First-principles data

DFT (r2SCAN) run on Y2GaPb5 [P4/mmm] finished: cell volume per atom = 27.1 Å³/atom